Calculated properties

Crystal, Symmetry, System, measured, Functional, Remark, Result
Sr2ZrTaO6, Fm-3m, -1% uniaxial strain along [110], -, PET-OMat-S (machine-learned potential), -, atomic volume 14.0 Å³/atom
Pd5Cu4, I4/mmm, -, -, EAM (force field), without LO-TO splitting, maximum zone-center phonon frequency (no LO-TO splitting) 202 cm^-1
Li2SiS2Se, Imm2, -, -, GGA-PBEsol, -, formation energy from the elements -1.00 eV/atom
ZrSn2S4Se2, C2/m, -, -, rev-vdW-DF2, -, atomic volume 24.0 Å³/atom
strontium pyrotantalate, C2/m, -, Sr2Ta2O7 (Cmcm): band gap 4.6 eV (powder), GW (G0W0@HSE06), -, computed minimum vertical band gap 6.950 eV
Mn6N, P-31m, -, -, GGA-PBEsol, -, atomic volume 9.7 Å³/atom
CoNi3Si4, Pmc21, -4.5% biaxial strain in the (001) plane, -, GFN1-xTB (tight binding), doubtful: it relaxed to a cell whose proportions differ from the given one's by over 8%, atomic volume 12.7 Å³/atom
AlB4N5, Imm2, -, -, r²SCAN, -, strong-absorption edge at α = 10 × 10⁴ cm⁻¹ 7.672 eV; optical reflectivity at a wavelength of 589 nm 12.87 %; n at 589 nm 2.119; optical constant k at λ = 589 nm 0.000; n at 193 nm 2.459; optical constant k at λ = 193 nm 0.033
ordered Rb0.8Cs0.2I, Immm, -, -, GGA-PBEsol, -, transverse elastic wave velocity in the polycrystal 1.173 km/s; Debye temperature from elastic constants 105.7 K
Y3Pd3CdPb2, Amm2, -, -, GGA-PBEsol, -, atomic volume 21.5 Å³/atom
trinickel carbide, P6322, -, -, r²SCAN, -, mean density of states in a window of roughly ±0.2 eV centred on E_F 0.616 states/eV per atom; VRH shear modulus G 81.23 GPa; E_VRH 218.3 GPa; elastic stiffness c11 328.2 GPa; elastic stiffness c12 189.0 GPa; elastic stiffness c13 184.6 GPa
stannite-type Cu2HgSiTe4, -, at p = 4 GPa, -, HSE, -, change in cell volume -6.400 %